Computed values

Compound; Symmetry; Case; Method; Longitudinal modulus, as AMSET was given it [GPa]
MgHgSi2P4; I-4; temperature: 900, carriers: holes, doping: 19; r2SCAN; 137
Ga2SnTe; I-42d; -; strained cells' stresses (r2SCAN+rVV10); 82
Sr5Bi2O2; P4/mmm; -; strained cells' stresses (r2SCAN); 81
ZnAlAsSe; Pmn21; temperature: 900, bands: hse06, carriers: holes, doping: 19; strained cells' stresses (r2SCAN); 118
BeCdSi2P4; I-4; -; strained cells' stresses (r2SCAN); 164
Mg4TiN4; Cmcm; temperature: 900, bands: hse06, carriers: holes, doping: 19; strained cells' stresses (r2SCAN); 221
In4Se3; Pnnm; temperature: 300, bands: hse06, carriers: holes, doping: 19; strained cells' stresses (r2SCAN+rVV10); 58
Sr5Cu2O8; I4/mmm; -; strained cells' stresses (r2SCAN+U); 170
Mg2PbGeP4; I-4; -; strained cells' stresses (r2SCAN); 102
K2GeSe3; P-1; -; strained cells' stresses (r2SCAN+rVV10); 30
ZnBe2S3; Fdd2; -; strained cells' stresses (r2SCAN+rVV10); 166
wolframite-type ScTaO4; -; -; strained cells' stresses (r2SCAN); 298
NbI2Cl2; Immm; temperature: 900, bands: hse06, carriers: holes, doping: 19; strained cells' stresses (r2SCAN+rVV10); 35
MgBeSi2P4; I-4; temperature: 600, carriers: electrons, doping: 19; r2SCAN; 157
Mg2SeS; P-4m2; -; strained cells' stresses (r2SCAN+rVV10); 81
AlSiCN; P3m1; -; strained cells' stresses (r2SCAN); 427